DFT results

We ran PET-OMAD-S+D3(BJ) (machine-learned potential) on Hf₂SnSSe₅ (P3m1, no. 156) and found that its formation energy from the elements is -1.05 eV/atom.
When CrWP8 (C2) is calculated with vdW-DF2 (remark: doubtful: it includes the strain energy of another functional's geometry), the formation energy from the elements is -0.06 eV/atom.